Within r2SCAN+rVV10, a neutral Te vacancy defect (next to 3 Mo) in MoSnTe4 (P-6m2) (cell size N_atoms = 24) is found to have an average outward displacement of the defect's nearest neighbors of -0.046 angstrom and a maximum change in position of a host atom of 0.090 angstrom.
the SnSSe(0 0 1) surface (F-43m) (film thickness 10.6 Å) was studied in HSE06, where its EA equals 5.0 eV.